Calculated properties

GGA-PBEsol gives NaTl-type InLi (remark: without LO-TO splitting) a highest Γ-point phonon frequency of 282 1/cm. HSE predicts that CsCl-type CsI (Pm-3m) has a calculated lowest direct bandgap of 4.783 eV. When CsI (Pm-3m) is measured, the band gap is 6.4 eV (host lattice of activated phosphor).